Calculated properties

r2SCAN ΔSCF on HSE06 geometries run on Al2O3 on GaN(0001), O atom (bonded to 3 Al at 1.75 to 2.05 Å; 2.9 Å from the defect's centre; 5.1 Å into the amorphous Al2O3 from the interface at the Ga face (0001) of GaN) at an O vacancy (charge 0; 3.6 Å into the amorphous Al2O3 from the interface at the Ga face (0001) of GaN) in a stack (remark: atoms' shifts narrowly missed their lab check; one small model of the interface; the glass has partly ordered) finished: O 1s core-level shift relative to the same atom in the defect-free structure = -0.37 eV